First-principles data

Task: estimate the r²SCAN+rVV10 result for the band of the bend of GeH bonded to three Ge (2 modes per cell) at the reacting site before the step GeH3(g) + H* → GeH4(g) (at a surface Ge atom) on Ge(111)–H surface (1.2 nm² per periodic cell) (remark: not checked against measurements; this method's intensities are noisy on Si and Ge, and weak ones by twofold or more).
Answer: IR intensity per cell with the field normal to the surface 0.3 km/mol

Task: estimate the DFT-PBEsol result for the band of the rock of CH3 bonded to Ru and Si (mixed with the rock of CH3 bonded to Si; the 3rd highest in wavenumber of 3 such; 3 modes per cell) at the reacting site before the step Cl* + SiMe3* → SiMe3Cl (earlier: SiMe3Cl dissociates at its bond to Cl) on bare Ru(0001) (1.0 nm² cell) (remark: not checked against measurements).
Answer: IR intensity per cell with the field normal to the surface 1.7 km/mol

Q: What does rev-vdW-DF2 give for the band of the antisymmetric Mo-O stretch of O bonded to Hf and Mo (mixed with the bend of OH bonded to two Hf; 3 modes per cell) at the reacting site after the step O-H* + MoO2Cl2 → O-MoO2Cl* + HCl on hydroxylated monoclinic HfO2(-111) slab carrying 2.3 bridging and 2.3 terminal OH groups per square nanometer (1.3 nm² per periodic cell) (remark: not checked against measurements; the product may have lower forms)?
A: The IR intensity per cell with the field normal to the surface is 41 km/mol.

Task: estimate the DFT-PBEsol result for the band of the Si-H stretch of SiH bonded to two Cl and Ge (one mode per cell) at the reacting site after the step SiH2Cl2(g) → SiHCl2* + H* (at two bonded surface atoms (bare Ge and bare Ge)) on Si(110) covered with hydrogen except at the reacting site (1.3 nm² per periodic cell) (remark: not checked against measurements; the product may have lower forms; rough, from few k-points).
Answer: infrared intensity per cell, sum of the two in-plane polarizations 220 km/mol